crystal & symmetry & system & functional & ¹⁷O hyperfine coupling (A_xx + A_yy + A_zz)/3 [MHz] & electron–nuclear dipolar coupling constant T for ¹⁷O (A∥ = A_iso + 2T) [MHz] & oxygen-17 quadrupole coupling constant (QCC) [MHz] & local spin population from Voronoi analysis [electrons] \\
\hline
ordered Hf0.5Zr0.5O2 & #7 & Mg at the Hf position adjacent to W at the Hf position, polar orthorhombic phase, Hf and Zr in alternate (001) planes, charge -1, spin 1/2, about C1 symmetry, nucleus: O with 1 W at 2.06 Å, 2 Zr at 2.17 to 2.30 Å and 1 Hf at 2.29 Å, 2.06 Å from the atom with the most spin & PBEsol on HSE06 geometries & 1.27 & -4.63 & -1.89 & 0.042 \\